Simulation summary

crystal & symmetry & functional & workfunction [eV] \\
\hline
hexagonal Ti2Co3Si(10-10) surface & P63/mmc & r²SCAN & 4.4 \\